GaAlSb2 in R3m, -2.25% axial strain in the [0001] direction by LDA => strain energy per atom 4.524 meV atom⁻¹, σ (uniaxial, tension positive) -2.287 GPa
SnGeSi2S8 in P3 by PBE0@PBE => computed electronic band gap 2.6 eV